Simulation summary

crystal & case & method & remark & r_min from N to the host [angstrom] & CN(N) \\
\hline
additional N atom in a-W2C & arithmetic mean over the sampled cells, lowest-energy position & r2SCAN meta-GGA & a most stable site has a host atom moved to another place, and a lower one may have been missed; a learned potential made the glass & 2.02 & 5 \\